Calculations on the reaction HfCl4 → HfCl3* + Cl* at a full inhibitor layer of 1,2-ethanedithiol (bound by ethanedithiol + OH* → C2H5S2* + H2O; 3.3 per nm²) on amorphous HfO2 with 6.7 OH/nm² (A = 1.19 nm² per cell) with r2SCAN+rVV10 (remark: one patch of a glass that a learned potential made) yield a reacting Hf-O distance at the transition state of 2.43 Å, a reacting Cl-Hf distance at the transition state (shorter of two) of 2.58 Å and a reacting Cl-Hf distance at the transition state (longer of two) of 3.23 Å. Calculations on the reaction O-[C6H11]* + HfCl4 → O-HfCl3* + [C6H11]Cl at a full inhibitor layer of 3-hexyne (bound by hexyne + H* → C6H11*; 2.8 per nm²) on Cu2O(100) with 5.6 bridging OH/nm² (model of native copper oxide) (A = 1.43 nm² per cell) with r2SCAN+rVV10 (remark: an unconfirmed saddle) yield a reacting Hf-O distance at the transition state of 1.91 Å, a reacting C-O distance at the transition state of 2.23 Å and a reacting Hf-Cl distance at the transition state of 3.53 Å. With r2SCAN+rVV10, we obtain for the reaction HfCl4 → HfCl3* + Cl* at a full inhibitor layer of 3-hexyne (bound by hexyne + H* → C6H11*; 2.8 per nm²), less one molecule per cell, on wurtzite CoO(0001) with 5.7 bridging OH per nm² (a model of native cobalt oxide) (A = 1.40 nm² per cell) a reacting Hf-O distance at the transition state of 1.98 Å, a reacting Cl-Co distance at the transition state of 2.32 Å and a reacting Hf-Cl distance at the transition state of 3.36 Å.